r2SCAN meta-GGA run on vacancy-ordered double perovskite Cs2MoCl6, neutral Cs self-interstitial (Cs_i), 36-atom cell finished: net spin moment of the cell = 9 μB, largest spin moment on one atom = 1.654 μB
DFT (PBE) run on HfTi3O8 [Cm, no. 8], Sb on the Ti site (SbTi) (site 3 of 3), 16.7% Sb finished: net spin moment of the cell = 0.951 μB, largest spin moment on one atom = 0.267 μB
DFT (PBE) run on CdP2 [Pna21], neutral P vacancy (site 1 of 2), 24-atom cell (remark: doubtful: the moment doesn't fit the electron count, so bands are partly filled on this k-mesh) finished: net spin moment of the cell = 0.895 μB, largest spin moment on one atom = 0.150 μB
DFT-LDA run on Al2CS [Cm, no. 8], neutral Al vacancy (VAl) (4-fold site), under -1.6% of biaxial strain in the (11-20) plane (on the ordered crystal's own axes), 32-atom cell finished: net spin moment of the cell = 0.925 μB, largest spin moment on one atom = 0.323 μB
DFT-LDA run on BiFeO2S [P4mm, no. 99], neutral antisite Fe on the Bi sublattice (FeBi), 30-atom cell finished: net spin moment of the cell = 5 μB, largest spin moment on one atom = 3.965 μB
DFT (PBEsol) run on LiScBi2O7 [C2, no. 5], N on the O site (NO) (site 3 of 4), 4.76% N finished: net spin moment of the cell = 1 μB, largest spin moment on one atom = 1.072 μB
DFT-LDA run on MgZn2O3 [Cm, no. 8], neutral Mg vacancy (VMg) (site 1 of 2), 24-atom cell (remark: doubtful: the moment doesn't fit the electron count, so bands are partly filled on this k-mesh) finished: net spin moment of the cell = 1.868 μB, largest spin moment on one atom = 0.284 μB
DFT (PBEsol) run on alpha-CuAlCl4, neutral Cu self-interstitial (Cu_i), 24-atom cell (remark: doubtful: the moment doesn't fit the electron count, so bands are partly filled on this k-mesh) finished: net spin moment of the cell = 0.786 μB, largest spin moment on one atom = 0.129 μB
HSEsol run on SiGe [P1], neutral Ge vacancy (next to 1 Ge and 3 Si), 36-atom cell (remark: doubtful) finished: net spin moment of the cell = 2 μB
RPBE run on Si2C3 [R-3m, no. 166], B on the C site (BC) (next to 4 Si), 16.7% B (remark: doubtful) finished: net spin moment of the cell = 0.206 μB, largest spin moment on one atom = 0.068 μB
PBE+D3 run on Ge3Si3N8 [Pm, no. 6], C on the N site (CN) (site 1 of 8), 6.25% C finished: net spin moment of the cell = 1 μB, largest spin moment on one atom = 0.553 μB
HSEsol run on Ga7AlP6Sb2 [Pm], neutral Ga-on-Sb antisite (next to 2 Al and 2 Ga), 32-atom cell (remark: doubtful) finished: net spin moment of the cell = 0.000 μB
r2SCAN meta-GGA run on B2SbAs [R3m], neutral B vacancy (next to 1 As and 3 Sb), 32-atom cell (remark: doubtful) finished: net spin moment of the cell = 0.259 μB, largest spin moment on one atom = 0.059 μB
DFT (PBE) run on V2MoO8, Hf on the vanadium site (Hf_V) (site 2 of 2) in a sheet, 1 in 6 finished: net spin moment of the cell = 1 μB, largest spin moment on one atom = 0.708 μB
DFT (PBE) run on In3Ga2PAs4 [Cm], neutral Ga vacancy (site 1 of 2), 30-atom cell (remark: doubtful: the moment doesn't fit the electron count, so bands are partly filled on this k-mesh) finished: net spin moment of the cell = 1.188 μB, largest spin moment on one atom = 0.141 μB
DFT (PBE) run on MgScAlO4 [R3m, no. 160], Cd on the Al site (CdAl), 1 in 4 finished: net spin moment of the cell = 0.937 μB, largest spin moment on one atom = 0.214 μB